Simulation summary

monoclinic Ca₅Li₃Pt₃Sr (Cm), under 2 GPa
functional: LDA
remark: doubtful: the average over energy may be far from the value at the Fermi level itself, and can even change the other way
DOS within ~0.4 eV of E_F: 0.556 states/eV per atom